ZrTiSn (space group I4/mmm), (001) surface, 7.8 Å film
functional: LDA
net magnetic moment μ: 0.1 Bohr magnetons per atom